Computed values

Zr5Pd6Sn9 [R3m] was studied in r²SCAN, where its energy of formation equals -0.6 eV per atom.